DFT results

We ran r²SCAN on the neutral strontium vacancy (18-fold site) in SrPt5Sb in No. 2 (42-atom cell, from the pure elements) and found that its defect formation energy is 4.4 eV.
When a neutral native gallium interstitial in SrGa2B2O7 in No. 63 (48-atom cell, from the pure elements) is calculated with PBEsol+D3(BJ) (remark: doubtful: it includes the strain energy of another functional's geometry), the defect formation energy is 4.2 eV.
We ran r²SCAN on a neutral As vacancy in Cs3As in P63cm (24-atom cell, Cs-rich) and found that its defect formation energy is 1.0 eV.
When the neutral bromine vacancy (site 1 of 2) in Na2PbMnBr6 in No. 146 (30-atom cell, from the pure elements) is calculated with r²SCAN+rVV10 (remark: doubtful: it includes the strain energy of another functional's geometry), the defect formation energy is 3.7 eV.
We ran PBEsol on the neutral selenium vacancy (site 2 of 2) in Pb5S2Se2Te in No. 8 (30-atom cell, from the pure elements) and found that its defect formation energy is 2.1 eV.
When a neutral native copper interstitial in breathing pyrochlore CuGaCr4S8 (28-atom cell, from the pure elements) is calculated with r²SCAN (remark: not the ground state), the defect formation energy is 1.6 eV.
We ran PET-OMat-S (machine-learned potential) on the neutral indium vacancy (site 1 of 4) in In4GaAs3Sb2 in No. 8 (30-atom cell, from the pure elements) and found that its defect formation energy is 2.3 eV.
When the neutral silicon vacancy (next to 3 Hf and 3 Mo) in Hf3MoC2Si2 in No. 156 (32-atom cell, from the pure elements) is calculated with r²SCAN, the defect formation energy is 2.2 eV.